[mBEEF] GeSiCSn in Cm: density of states N(E) averaged over approximately EF ± 0.4 eV = 0.034 states/eV per atom
[PBEsol] Ru2ScBa3O9 in P-3m1, substitutional potassium impurity at the barium site (site 1 of 2), 1 in every 6 substituted: length of lattice vector a = 5.656 Å, lattice parameter c = 6.913 Å, average distance from the impurity site to the 12 nearest atoms = 2.831 Å, per-atom volume change ΔV/V0 = -1.040 %